| Compound | System | Method | Remark | Result |
|---|---|---|---|---|
| the reaction Ti(N(CH3)2)Cl2* → TiCl2* + N(CH3)2* on Si-terminated C54-TiSi2(111) | - | optB88-vdW//rev-vdW-DF2 | this method puts whole depositions too far uphill | ΔE_rxn (species adsorbed separately) 0.20 eV |
| a-SiCN:H with 39 at.% H (modeled as Si36N22C28H54) | reaction Si-C + H2 → Si-H + H-C of one molecule with one Si-C bond, reaction at Si having 1 Si–N and 3 Si–C bonds, cleaving a representative 1.89 Å bond to C that is 4-fold coordinated by Si at 89°, 104° and 132° to the cleaved bond | r²SCAN on r²SCAN+rVV10 geometries | the same calculation in r2SCAN+rVV10 missed its lab check on reaction energies; the glass is a bond-switching model | energy change on reaction, starting from the free gas and the gas-free glass (negative when favoured) 1.85 eV |
| dissociation of adsorbed CHOH into adsorbed COH and H on Ru(10-11) | - | r²SCAN+rVV10//rev-vdW-DF2 | not checked against measurements | ΔE_rxn (species adsorbed separately) -1.19 eV |
| reaction Ti(CH3CH(CH3)O)4* + H* → Ti(CH3CH(CH3)O)3* + CH3CH(CH3)OH* on Al-terminated Al3Ti(110) | - | optB88-vdW//rev-vdW-DF2 | this method puts whole depositions too far uphill | ΔE_rxn (species adsorbed separately) 1.18 eV |
| step NH3* + I* → NH2* + HI* on the Ni-terminated δ-Ni2Si(100) surface (axis setting b < a < c) | - | RPBE//rev-vdW-DF2 | not checked against measurements | ΔE_rxn (species adsorbed separately) 1.68 eV |
| dissociation of adsorbed SiH3OC(CH3)(CHC(CH3)(O)) into adsorbed SiH2OC(CH3)(CHC(CH3)(O)) and an adsorbed H atom on the (321) surface of Mo | - | optB88-vdW//rev-vdW-DF2 | not checked against measurements; a lower, chelated state may have been missed | ΔE_rxn (species adsorbed separately) -1.19 eV |
| amorphous HfO2 with 6.7 OH per nm² | reaction [C4H10O3Si]H* + HfCp(NMe2)3 → [C4H10O3Si]Hf(C5H5)(NMe2)2* + HNMe2 (HfCp(NMe2)3 = (cyclopentadienyl)tris(dimethylamido)hafnium) at a full inhibitor layer of butyltrihydroxysilane (bound by Si(nBu)(OH)3 + OH* → SiC4H11O3* + H2O; 4.2 per nm²), 1.19 nm² cell | r²SCAN+rVV10 | not checked against measurements; one patch of a glass that a learned potential made; the reference layer relaxed to a lower form; the separated products may be too high | energy of the separated products relative to the separated reactants -0.68 eV |
| bare W(110) | reaction AlEt3 → AlEt2* + Et* (AlEt3 = triethylaluminium), 1.13 nm² cell | r²SCAN+rVV10 | not checked against measurements | final-state energy with products adsorbed, relative to reactants at infinite separation -3.36 eV |
| dissociation of an adsorbed C6 chain into CCCC* and C2* on the Rh(211) surface | chain-C6: a chain of bare carbon atoms | RPBE//rev-vdW-DF2 | not checked against measurements | ΔE_rxn (species adsorbed separately) -0.72 eV |
| otherwise clean Si(001)-2×1 under +3.0% in-plane strain | reaction SiH2Cl* → SiHCl* + H* (decomposition of an adsorbed fragment; the group's H moves to a surface Si atom that is three or more bonds from its site, and its Si atom bonds to a surface Si atom that is two bonds from its site) at the two atoms of one dimer (Si-SiH2Cl and Si-Cl), lateral cell area of 2.51 nm² | RPBE//r²SCAN+rVV10 | not checked against measurements; a bare dimer is flat rather than buckled in some state; on this stretched face a flat dimer may be lower | ΔrE -0.75 eV; ΔE_rxn, product at the best site found -0.58 eV |
| loss of one H atom from adsorbed C2H2 to the N/Ti-terminated TiN(100) surface, leaving CHC* and H* | - | optB88-vdW//rev-vdW-DF2 | not checked against measurements | ΔE_rxn (species adsorbed separately) 0.31 eV |
| SiHCl3(ads) → SiCl3(ads) + H(ads) on TiSi(210) (Si termination, b < c < a setting) | - | r²SCAN+rVV10//rev-vdW-DF2 | not checked against measurements | ΔE_rxn (species adsorbed separately) -0.33 eV |
| Ge-terminated Si(001)-(2×1), clean apart from the reaction site, with Ge as the top atomic layer | reaction C2H5* → H* + C2H4(g) (β-hydride elimination; the group's β H atom goes to a surface Ge atom that is two bonds from its site) at the two atoms of one dimer (Ge-C2H5 and Ge-H), lateral cell area of 2.36 nm² | RPBE//r²SCAN+rVV10 | not checked against measurements; a state with two lone dangling bonds may have a lower, spin-polarized form | reaction energy, final state = products on the surface before desorption 1.35 eV |
| loss of one H atom from adsorbed CH3C(CH2)CH3 to the Al/Rh-terminated RhAl(110) surface, leaving CH3C(CH2)CH2* and H* | - | r²SCAN+rVV10//rev-vdW-DF2 | not checked against measurements | ΔE_rxn (species adsorbed separately) -0.16 eV |
| Ir–CH2CCH2 bond cleavage in adsorbed Ir(CH2CCH2) to give adsorbed fragments on Si-terminated IrSi(011) (lattice constants b < a < c) | - | RPBE//rev-vdW-DF2 | this method puts whole depositions too far uphill | ΔE_rxn (species adsorbed separately) 0.63 eV |
| methylated amorphous SiO2 with 2.8 Si-CH3/nm² and 1.4 OH/nm² (model of SiOCH) | reaction O-H* + Ru(tmm)(CO)3 → O-Ru(CO)3(tmm·H)* (Ru(tmm)(CO)3 = tricarbonyl(trimethylenemethane)ruthenium) at a full inhibitor layer of 1,3-dimethylimidazol-2-ylidene (bound by IMe + H* → C5H9N2*; 0.7 per nm²), slab cell with a surface area of 1.45 nm² | HSE06-D3(BJ)//r²SCAN+rVV10 | not checked against measurements; one patch of a glass that a learned potential made; the slab may have a lower form | final-state energy with products adsorbed, relative to reactants at infinite separation -0.40 eV |
| loss of one H atom from adsorbed NH2CH2CH2NH to the Al/Ni-terminated NiAl(110) surface, leaving NH2CH2CH2N* and H* | - | optB88-vdW//rev-vdW-DF2 | not checked against measurements | ΔE_rxn (species adsorbed separately) -0.19 eV |
| *Al(C2H5)3F + *RuF4 → *Al(C2H5)2F + *Ru(C2H5)F4 on Al-terminated RuAl(100) | - | r²SCAN+rVV10//rev-vdW-DF2 | this method puts whole depositions too far uphill | ΔE_rxn (species adsorbed separately) -0.32 eV |
| reaction Sc(N(CH3)2)2* → Sc(CH3NCH2)(N(CH3)2)* + H* on Al/Sc-terminated Al3Sc(111) | - | rev-vdW-DF2 | this method puts whole depositions too far uphill | ΔE_rxn (species adsorbed separately) -0.03 eV |
| reaction Al(C2H5)* + H* → Al* + C2H6* on Al/Co-terminated CoAl(110) | - | RPBE//rev-vdW-DF2 | this method puts whole depositions too far uphill | ΔE_rxn (species adsorbed separately) 0.89 eV |
| reaction SiH2Cl* → SiH2* + Cl* on Ru/Si-terminated CsCl-type RuSi(110) | - | rev-vdW-DF2 | not checked against measurements | ΔE_rxn (species adsorbed separately) 0.65 eV |
| dissociation of adsorbed CH2F2 into adsorbed CHF2 and H on Ir(211) | - | r²SCAN+rVV10//rev-vdW-DF2 | not checked against measurements | ΔE_rxn (species adsorbed separately) -1.06 eV |
| carbon-doped oxide (SiCOH) with one CH3 for every three Si (amorphous Si30C10O55H30 model) | reaction Si-CH3 + NH3 → Si-NH2 + CH4 of one molecule with one Si-CH3 bond, one bond chosen as representative, 1.83 Å long, coordination 3 O + 1 C at the attacked Si and 3 H + 1 Si at the leaving C, angles to the bond at that C 110°, 111°, 111° | r²SCAN+rVV10 | this method missed its lab check on reaction energies; the glass is a bond-switching model | reaction energy ΔE (from the isolated molecule and bare glass, byproduct released as gas, negative if favorable) -0.66 eV |
| amorphous Si3N4, surface groups: 4.3 NH2/nm² + 4.3 NH/nm² | reaction N-H* + Ru(PhEt)(Et-chd) → N-Ru(Et-chd)(PhEt·H)* (Ru(PhEt)(Et-chd) = (1-ethyl-1,4-cyclohexadiene)(ethylbenzene)ruthenium), slab cell with a surface area of 1.16 nm² | HSE06-D3(BJ)//r²SCAN+rVV10 | not checked against measurements; its edge-sharing tetrahedra may be unusually reactive; one patch of a glass that a learned potential made; the reference surface relaxed to a lower form; the slab has a lower form | final-state energy with products adsorbed, relative to reactants at infinite separation 0.13 eV |